Formula, Space group, System, Method, Calculated band gap [eV]
B₂Cu₂S₃Se, "C2, #5", under biaxial strain of +2% in the (001) plane, DD-RSH-CAM, 3.00
CoIn₂Ni₂, "P3m1, #156", -, r2SCAN, 0.00